Computed values

1. CH3-functionalized a-SiO2 with 4.1 Si-CH3 sites per nm², O atom (in a molecule with no bond to the surface; bonded to H and C; donating an H bond to O) of intact adsorbed hexafluoroacetylacetone (enol), adsorbed at a surface density of 0.69 × 10¹⁴ per cm²: r2SCAN+rVV10 (remark: one small patch, and a learned potential made the glass; at best metastable, as a reacted form is lower) d(O–H) 1.00 Å, d(O–C) 1.30 Å, H···O hydrogen-bond length (as donor) 1.69 Å, z − z(top heavy atom of the adsorbate-free surface) -2.7 Å
2. pristine (-111) facet of m-ZrO2, surface O atom (bonded to 2 Zr; level with the surface's top heavy atom; one of 3 alike): HSE06 ΔSCF on r2SCAN+rVV10 geometries (remark: its lab check passed, but had no case like this) O 1s CEBE (vs. vacuum, calibrated to one measured line) 534.17 eV, ΔBE(O 1s) vs. the substrate peak -1.01 eV